Simulation summary

CoSi2(111) (Si/Co/Si trilayer termination) + 16.4 Cl/nm² (adsorbed on the bare surface), 1.10 nm² cell; r²SCAN+rVV10 (remark: a rebuilt layer, which a real surface needn't reach; from a provisional projection; r2SCAN+rVV10's magnetism here may be an artefact); mean ICOHP of the intact back bonds to Si before the modification (surface Co bonded to 1 Cl of the added atoms) -1.98 eV; mean ICOHP of the intact back bonds to Si after the modification (surface Co bonded to 1 Cl of the added atoms) -1.99 eV